According to SCAN, the (11-20) face of silver aluminum selenide (P3m1) (7.4 Å film) has a calculated smallest direct gap of 2.448 eV. In the lab, bulk AgAlSe2 (chalcopyrite, I-42d) shows a band gap of 2.55 eV.

At the HSEsol level, the (100) face of NiCs2H4 (I4/mmm) (15.2 Å film) shows a calculated smallest direct gap of 2.652 eV.

According to LDA, Bi3InS6 (P21/m) has a calculated smallest direct gap of 0.717 eV.

According to HISS, an isolated sheet of Ga2MgTe4 (R-3m) (2 layers) has a calculated smallest direct gap of 1.105 eV.

At the HISS+SOC level, the (100) face of CuBaSeF (P4/nmm) (6.2 Å film) shows a calculated smallest direct gap of 2.571 eV. In experiments on CuBaSeF (P4/nmm), the band gap is 3.0 eV (298 K, bulk, undoped).

At the HSE06 level, the (11-20) face of Sn2CdMgK4 (P-6m2) (10.4 Å film) shows a calculated smallest direct gap of 0.498 eV.

According to HSE06, the (001) face of InSeO3F (P-1) (19.6 Å film) has a calculated smallest direct gap of 5.156 eV.

According to HSE06, the (010) face of Mg2RaS3 (Immm) (5.2 Å film) has a calculated smallest direct gap of 3.808 eV.